First-principles data

Q: What does vdW-DF-cx give for In5Al3N8 (Cm) (remark: doubtful: it includes the strain energy of another functional's geometry)?
A: The formation energy is -0.64 eV per atom.

Q: What does RPA@PBEsol give for TaPt (P4/mmm) (remark: doubtful: it includes the strain energy of another functional's geometry)?
A: The formation energy is -0.68 eV per atom.

Measurements on HfB2 (P6/mmm) find a formation enthalpy of -336.6 kJ/mol (hexagonal, 298 K).
Task: estimate the r2SCAN+rVV10 result for hexagonal hafnium diboride.
Answer: formation energy -1.10 eV per atom

Task: estimate the r2SCAN+rVV10 result for Pb₃Sn₃SeS₅ (Cm).
Answer: formation energy -0.55 eV per atom

Task: estimate the r2SCAN+rVV10 result for CaZr₂Ir₂ (I4/mmm).
Answer: formation energy -0.73 eV per atom

Task: estimate the DFT-PBEsol result for ScHOSe (P2₁/m).
Answer: formation energy -1.88 eV per atom

Q: What does DFT-r2SCAN give for Ag₂InSn (Amm2)?
A: The formation energy is 0.05 eV per atom.

Q: What does DFT-HSE06 give for Rb₂AgAuTe₂ (P6̄m2)?
A: The formation energy is -0.76 eV per atom.